First-principles data

Interstitial H in TaI2Cl3 (P-1) was studied in r2SCAN+rVV10 with HSE06 band edges, where its no. of unpaired electrons for defect charge +1 equals 0.00, its no. of unpaired electrons for defect charge 0 equals 1 and its no. of unpaired electrons for defect charge -1 equals 0.00.
Within r2SCAN with HSE06 band edges, a Ga vacancy (V_Ga) in silver copper gallium oxide AgCuGa2O4 (P-6m2, no. 187) (remark: further charges may be stable) is found to have a no. of unpaired electrons for defect charge -2 of 1 and a no. of unpaired electrons for defect charge -3 of 0.00.
Within r2SCAN with HSE06 band edges, Lu on the Ba site (Lu_Ba) in barium lutetium oxide Ba3Lu4O9 (R32, no. 155) (Wyckoff position 3a (0, 0, 0)) (remark: The perfect crystal gains by a distortion that a defect or a carrier set off in another calculation, so it is probably unstable at 0 K, and these numbers are for the undistorted form; From another starting structure this defect rearranged the whole cell, so a lower form exists, its energies are upper limits, and its levels may be wrong) is found to have a no. of unpaired electrons for defect charge +1 of 0.00 and a no. of unpaired electrons for defect charge 0 of 1.
An As-for-Te substitution (As_Te) in rubidium telluride Rb2Te3 (Pnma, no. 62) (Wyck. 4c, x/a = 0.38, y/b = 0.25, z/c = 0.17) was studied in r2SCAN+rVV10 with HSE06 band edges, where its no. of unpaired electrons for defect charge +1 equals 0.00, its no. of unpaired electrons for defect charge 0 equals 1 and its no. of unpaired electrons for defect charge -1 equals 0.00.
Mg vacancy in chalcopyrite MgSnAs2 (I-42d) was studied in r2SCAN+rVV10 with HSE06 band edges (remark: further charges may be stable), where its no. of unpaired electrons for defect charge +2 equals 0.00, its no. of unpaired electrons for defect charge +1 equals 1, its no. of unpaired electrons for defect charge 0 equals 0.00 and its no. of unpaired electrons for defect charge -2 equals 0.00.
A N-for-O substitution (N_O) in cadmium pyroborate (P-1, no. 2) (2i Wyckoff site with reduced coordinates (0.48, 0.15, 0.7)) was studied in r2SCAN with HSE06 band edges, where its no. of unpaired electrons for defect charge +1 equals 0.00, its no. of unpaired electrons for defect charge 0 equals 1 and its no. of unpaired electrons for defect charge -1 equals 0.00.
Within r2SCAN+rVV10 with HSE06 band edges, a Br vacancy (V_Br) in C21H14BrClN2 (P-1, no. 2) is found to have a no. of unpaired electrons for defect charge 0 of 1 and a no. of unpaired electrons for defect charge -1 of 0.00.
Within r2SCAN+rVV10 with HSE06 band edges, a Si vacancy (V_Si) in orthorhombic silicon diarsenide (Pbam, no. 55) (4h site at (0.19, 0.76, 0.5)) (remark: further charges may be stable) is found to have a no. of unpaired electrons for defect charge 0 of 0.00, a no. of unpaired electrons for defect charge -1 of 1 and a no. of unpaired electrons for defect charge -2 of 0.00.
A Br-for-S substitution (Br_S) in P1 Ru1 S1 (P2_1/c, no. 14) was studied in r2SCAN with HSE06 band edges, where its no. of unpaired electrons for defect charge +1 equals 0.00, its no. of unpaired electrons for defect charge 0 equals 1 and its no. of unpaired electrons for defect charge -1 equals 0.00.
A Se vacancy (V_Se) in rock-salt lead selenide (Fm-3m, no. 225) was studied in r2SCAN+rVV10 with HSE06 band edges (remark: further charges may be stable), where its no. of unpaired electrons for defect charge +2 equals 0.00, its no. of unpaired electrons for defect charge +1 equals 1 and its no. of unpaired electrons for defect charge 0 equals 0.00.
Within r2SCAN with HSE06 band edges, a K vacancy (V_K) in Ag1 K2 O9 Sb3 (Pn-3, no. 201) (remark: further charges may be stable) is found to have a no. of unpaired electrons for defect charge 0 of 1 and a no. of unpaired electrons for defect charge -1 of 0.00.
Within r2SCAN with HSE06 band edges, a N-for-S substitution (N_S) in silver zinc indium sulfide AgZn2InS4 (I-42m, no. 121) is found to have a no. of unpaired electrons for defect charge 0 of 1 and a no. of unpaired electrons for defect charge -1 of 0.00.
An Ag-for-Hg substitution (Ag_Hg) in mercury(II) hydroxide nitrate (P2_1/c, no. 14) was studied in r2SCAN+rVV10 with HSE06 band edges, where its no. of unpaired electrons for defect charge +1 equals 0.00, its no. of unpaired electrons for defect charge 0 equals 1 and its no. of unpaired electrons for defect charge -1 equals 0.00.
Within r2SCAN with HSE06 band edges, a Be interstitial (Be_i) in chalcopyrite BeSiAs2 is found to have a no. of unpaired electrons for defect charge +2 of 0.00, a no. of unpaired electrons for defect charge +1 of 1 and a no. of unpaired electrons for defect charge 0 of 0.00.
Within r2SCAN with HSE06 band edges, Na on Zn's site in ZnInGaO4 (R3m) (remark: further charges may be stable) is found to have a no. of unpaired electrons for defect charge 0 of 1 and a no. of unpaired electrons for defect charge -1 of 0.00.
Within r2SCAN with HSE06 band edges, interstitial O in HfZrO4 (P21) is found to have a no. of unpaired electrons for defect charge +2 of 0.00, a no. of unpaired electrons for defect charge +1 of 1, a no. of unpaired electrons for defect charge 0 of 0.00 and a no. of unpaired electrons for defect charge -2 of 0.00.